DFT results

crystal & case & functional & result \\
\hline
gaseous Ge(OMe)2⁺ & doublet, rearranged, cation of: dimethoxogermanium & ωB97X-D3(BJ) & closest Ge-O distance 1.745 Å \\
gaseous Ge(hfac)2 & hfac: hexafluoroacetylacetonato & PBE0-D3(BJ) & closest Ge-O separation between the central atom and its ligands 1.962 Å; longest center-to-ligand Ge-O distance 2.202 Å; partial charge on the central Ge from IAO population analysis 0.90 e; QTAIM charge on the central Ge 1.44 e \\